First-principles data

LuGe in Cmcm was studied in PBE, where its density ρ equals 9.63 g cm⁻³, its energy relative to the most stable decomposition products equals -22 meV per atom, its atomization energy per atom equals 4.74 eV per atom and its density of states at the Fermi level equals 0.43 per eV per atom.

In the lab, NaAlMo2O8 (C2/c) shows a density of 3.638 g/cm³ (monoclinic, theoretical density from crystal structure). Within r2SCAN, NaAlMo2O8 in C2/c is found to have a density ρ of 3.66 g cm⁻³, an energy relative to the most stable decomposition products of -2 meV per atom and an atomization energy per atom of 5.63 eV per atom.